First-principles data

AM05 run on Ni₅Ge(110) surface (Cmme, no. 67), 4.0 Å film (remark: doubtful: it includes the strain energy of another functional's geometry) finished: specific surface energy = 2.3 J m⁻²
PBEsol run on MoRuAl₄(010) surface (Cmmm, no. 65), 4.2 Å film finished: specific surface energy = 1.4 J m⁻²
LDA run on Ti₈GaC₄ (I4/m, no. 87), neutral O at an interstitial site, 26-atom cell finished: density of electronic states g(E) within roughly 0.4 eV on either side of the Fermi level = 0.557 states/eV per atom
r²SCAN+SOC run on LaAg3Zn2 (P6/mmm), neutral Zn vacancy, 36-atom cell, from the pure elements (remark: doubtful: it includes the strain energy of another functional's geometry) finished: E_form = 1.0 eV
PBEsol run on Na₄MgSiGeSe₆ (P1, no. 1) finished: orientationally averaged effective hole mass (harmonic average) = 1.008 m_0, energy of mixing ΔE_mix (reference states: Na₄MgSi₂Se₆ and Na₄MgGe₂Se₆, both in space group C2) = -1.496 meV atom⁻¹
r²SCAN+D3(BJ) run on LaVO3 (Pnma), Cl substituting for O (5-fold site), 1 in 24 (remark: not the ground state; doubtful: it includes the strain energy of another functional's geometry) finished: substitutional energy = 4.1 eV
HSE06 run on BaCaHgBi₂ (Cmc2₁, no. 36) (remark: doubtful: it includes the strain energy of another functional's geometry) finished: E_form = -0.8 eV per atom
HSE06 run on TaNb₂Mo₃(101) surface (P4/mmm, no. 123), 12.1 Å film finished: calculated band-gap energy = 0.0 eV